monoclinic Mg2SnS3O (Cm, No. 8) by DD-r2SCANH -> calculated minimum direct band gap 1.983 eV
triclinic Ag2InAlTe2Se2 (P1, No. 1) by r2SCAN50 -> calculated minimum direct band gap 3.955 eV